Simulation summary

rev-vdW-DF2 predicts that SiH2Cl2 adsorbed on Si-terminated tetragonal WSi2(112) precovered with 4.8 CH3 per nm² (1.24 nm² cell) has a d_Cl–Si of the adsorbed species of 2.06 Å and a r_max(Si–H), adsorbate-internal bonds of 1.49 Å.
rev-vdW-DF2 predicts that SiCl4 adsorbed on Si-terminated tetragonal MoSi2(112) precovered with 4.0 N(CH3)2 per nm² (1.24 nm² cell) has a d_Cl–Si of the adsorbed species of 2.04 Å.
rev-vdW-DF2 predicts that adsorbed SiCl4 on the Si-terminated CoSi2(111) slab with a preadsorbed iPr-amd coverage of 1.3 nm⁻² (1.49 nm² cell, iPr-amd: N,N'-diisopropylacetamidinate) has a d_Cl–Si of the adsorbed species of 2.04 Å.